{"compound": "Ti5Si3C", "space_group": "P63/mcm, no. 193", "method": "r2SCAN", "formation energy [eV per atom]": -0.87}
{"compound": "K2TiMoO6", "space_group": "I4mm, no. 107", "method": "r2SCAN", "formation energy [eV per atom]": -2.54}